Simulation summary

Zn3CrTe4 (I213) by r²SCAN -> volume 29.1 Å³ per atom
Cs3NiO2(O2)2 (P-1) by r2SCAN+U -> volume 22.6 Å³ per atom